* ordered TiGe0.75Si0.25 (001) surface (P2_1/m), top layer Ge, then Ti: DFT-r2SCAN outer atoms move out from slab middle (Ge) -0.01 Å
* ordered Sb2Se0.75S2.25 (P-1), point defect Se(Sb), site 2i at 0.36 0.17 0.47: DFT-HSE06 transition level above valence band (+1/-1) 0.58 eV, transition level below conduction band (+1/-1) 1.10 eV
* auricupride (AuCu3), dilute solid solution of palladium: DFT-r2SCAN (remark: it replaces Au) heat of solution at saturation 0.00 eV, change of volume -2.9 Å³ per solute atom
* CuMgP (100) surface (Pnma), top layer Mg, then Cu: DFT-r2SCAN surface energy 0.98 J/m²
* ordered Ba0.5Sr0.5TiO3 (001) surface (P4/mmm), top layer BaO, then TiO2, from the bulk band edges: DFT-HSE06 electron affinity 0.36 eV
* ZrSr2O4 (Pbam), point defect Nb(Zr): DFT-HSE06 transition level above valence band (+1/0) 3.72 eV, transition level below conduction band (+1/0) 1.39 eV, transition level above valence band (0/-1) 4.94 eV, transition level below conduction band (0/-1) 0.17 eV
* Cd2MgSe2S (Cmc2_1), point defect Va(Se) (q = 0), Se-rich: r2SCAN+rVV10 unrelaxed formation energy 4.11 eV, change of net moment 0.0 μB
* SmRb3P2S8 (10-2) surface (P2_1), top layer Rb, then 2 S, S (out of PS2), Rb, PS (out of PS2) and P, from the bulk band edges: r2SCAN+rVV10 (remark: 4f levels left out) electron affinity 2.25 eV